compound  system  theory  remark  result
amorphous SiO2 with 4.1 OH per nm²  band of the antisymmetric C-H stretch of CH3 bonded to Si (4 modes per cell) at the reacting site before the step O-H* + O-SiMe2(NMe2)* → (O)2SiMe2* + HNMe2 (earlier: SiMe2(NMe2)2 binds at O-H and loses NMe2 as HNMe2), 1.5 nm² cell  rev-vdW-DF2  one small patch, and a learned potential made the glass  average length of the stretching bonds 1.102 Å
Si(100)-(2×1) with 0.5 ML OH and 0.5 ML H (one of each on every dimer, OH all on one side of the row)  band of the Hf-O stretch of O bonded to Hf and Si (mixed with the motion of the slab's own bonds; Si-O stretch of O bonded to Hf and Si; one mode per cell) at the reacting site after the step O-H* + HfCl4 → O-HfCl3* + HCl, computational cell 1.2 nm² in area  r2SCAN+rVV10  the product may have lower forms  average length of the stretching bonds 1.921 Å; Cartesian IFC between the bonded atoms in the bond direction 20.9 eV/Å²